Computed values

Crystal, Space group, Case, expt., Functional, Remark, Result
Ta3W3Mo, #8, -, -, LDA, -, density of states within about 0.4 eV of the Fermi level 0.636 states/eV per atom
Y3Ru2Ni, #123, "neutral ruthenium antisite on the yttrium site (Ru_Y) (8-fold site), 24-atom simulation cell", -, HSE06, -, density of states within about 0.4 eV of the Fermi level 0.432 states/eV per atom; spin polarisation near the Fermi level -9.70 %; net spin moment of the cell 4.471 μB; largest spin moment on one atom 1.823 μB
Zr4Co7Ge6, #229, "neutral zirconium antisite on the cobalt site (Zr_Co) (6-fold site), 34-atom simulation cell", -, LDA, -, density of states within about 0.4 eV of the Fermi level 0.551 states/eV per atom
Sc2AlSi2, P4/mbm, -, -, r2SCAN, -, density of states within about 0.4 eV of the Fermi level 0.352 states/eV per atom
Fe2Pt2PdNi3, #99, "neutral nickel antisite on the iron site (Ni_Fe) (next to 4 Ni, 4 Pd and 4 Pt), 32-atom simulation cell", -, GAM, -, density of states within about 0.4 eV of the Fermi level 0.921 states/eV per atom; spin polarisation near the Fermi level -60.89 %; net spin moment of the cell 35.37 μB; largest spin moment on one atom 3.303 μB
Cr4AuGaC2, #187, "substitutional selenium impurity at the carbon site (Se_C), 1 out of 8", -, r2SCAN, "doubtful: the cells may be in different spin or electronic states, so their differences needn't come from the stated change", density of states within about 0.4 eV of the Fermi level 0.597 states/eV per atom
In5AlN3As3, #8, "neutral nitrogen-site vacancy (V_N) (site 2 of 3), 36-atom simulation cell", -, PBEsol, -, density of states within about 0.4 eV of the Fermi level 0.133 states/eV per atom
MnAl, #221, -, "MnAl (τ, P4/mmm): ordered moment = 1.94 μB (for Mn)", r2SCAN, -, density of states within about 0.4 eV of the Fermi level 0.511 states/eV per atom; spin polarisation near the Fermi level -38.32 %; largest spin moment on one atom 3.373 μB
V6WMo, #38, -, -, PBEsol, -, density of states within about 0.4 eV of the Fermi level 1.254 states/eV per atom
Y2Ir3AuSi4, #21, "neutral silicon antisite on the gold site (Si_Au), 40-atom simulation cell", -, PBEsol, -, density of states within about 0.4 eV of the Fermi level 0.509 states/eV per atom
Ir12Cu12Al23Ga, #35, -, -, SOGGA, -, density of states within about 0.4 eV of the Fermi level 0.097 states/eV per atom
Ag2In, P-62m, "Cd substituting for In (site 1 of 2), 1 in 9", -, HISS, "doubtful: the k-mesh, or the interpolation on it, may be too coarse", density of states within about 0.4 eV of the Fermi level 0.212 states/eV per atom
1T-TaS2, #164, -, -, r²SCAN+D3(BJ), -, density of states within about 0.4 eV of the Fermi level 0.458 states/eV per atom
Sc3Bi2Se, #12, -, -, HISS, -, density of states within about 0.4 eV of the Fermi level 0.336 states/eV per atom
TaNb4VC3, #156, "substitutional germanium impurity at the carbon site (Ge_C) (next to 3 Nb and 3 V), 1 out of 12", -, TM, -, density of states within about 0.4 eV of the Fermi level 0.574 states/eV per atom
Ta5Se2, -, "neutral tantalum-site vacancy (V_Ta) (next to 14 Ta) in a sheet, 28-atom simulation cell", -, PBEsol, -, density of states within about 0.4 eV of the Fermi level 0.749 states/eV per atom